Computed values

Nb₂Cs₅S₄Cl₉ (#71), point defect Ti_Nb, 1/4 substitution; r²SCAN+rVV10; total magnetic moment per cell: 1 μ_B; largest local magnetic moment (spin contribution): 0.428 μ_B
In2Ge2O7 (Fd-3m), Li substituting for Ge, 1 in 8; r²SCAN+rVV10; total magnetic moment per cell: 3 μ_B; largest local magnetic moment (spin contribution): 0.320 μ_B
LaTaN2O (P21/m), Ge substituting for N (4-fold site), 1 in 12; r²SCAN+D3(BJ); total magnetic moment per cell: 1 μ_B; largest local magnetic moment (spin contribution): 0.293 μ_B
Tl₃Cs₂Br₅ (#12), point defect Se_Br (next to 2 Tl), 1/15 substitution; AM05; total magnetic moment per cell: 0.999 μ_B; largest local magnetic moment (spin contribution): 0.290 μ_B
In₂YRbI₆ (#146), neutral point defect V_In (site 2 of 2), simulation box of 30 atoms; r2SCAN; total magnetic moment per cell: 1 μ_B; largest local magnetic moment (spin contribution): 0.311 μ_B
NbCrSr₂O₆ (#12), point defect S_O (5-fold site), 1/18 substitution; N12 (remark: not the ground state); total magnetic moment per cell: 9 μ_B; largest local magnetic moment (spin contribution): 2.643 μ_B
NiWO4 (C2/m), Sb substituting for Ni (site 2 of 2), 1 in 4; LDA+U; total magnetic moment per cell: 5 μ_B; largest local magnetic moment (spin contribution): 1.616 μ_B
triclinic TaBiO₄, point defect Pt_Bi (site 2 of 2), 1/4 substitution; r2SCAN; total magnetic moment per cell: 1 μ_B; largest local magnetic moment (spin contribution): 0.443 μ_B
Cr₅Ba₅O₁₄ (#164), point defect Mo_Cr (site 3 of 3), 1/5 substitution; r2SCAN (remark: not the ground state; doubtful: the run may have ended in a false, metastable or unconverged electronic or spin state); total magnetic moment per cell: 12 μ_B
SrH₄N₂ (#70), point defect Rb_Sr, 1/4 substitution; HSE06 (remark: doubtful); total magnetic moment per cell: 1 μ_B
KH2PO4 (Fdd2), Ge substituting for P, 1 in 4; r²SCAN+rVV10; total magnetic moment per cell: 1 μ_B; largest local magnetic moment (spin contribution): 0.405 μ_B
K₂SCl₆ (#12), point defect Bi_S, 1/4 substitution; LDA; total magnetic moment per cell: 0.928 μ_B; largest local magnetic moment (spin contribution): 0.119 μ_B
InGa7Te2Se6 (P1), neutral Ga vacancy (site 1 of 7), 32-atom cell; HSE06+D3(BJ) (remark: doubtful); total magnetic moment per cell: 0.500 μ_B; largest local magnetic moment (spin contribution): 0.065 μ_B
Pu₂O₂S (#164), point defect N_S, 1/6 substitution; BEEF-vdW; total magnetic moment per cell: 59 μ_B; largest local magnetic moment (spin contribution): 4.960 μ_B
Rb2GeClBr3 (Immm), neutral Br vacancy (6-fold site), 35-atom cell; PBEsol; total magnetic moment per cell: 1 μ_B; largest local magnetic moment (spin contribution): 0.074 μ_B
hexagonal perovskite NiBaO₃, point defect Ta_Ni, 1/6 substitution; mBJ; total magnetic moment per cell: 1 μ_B; largest local magnetic moment (spin contribution): 0.754 μ_B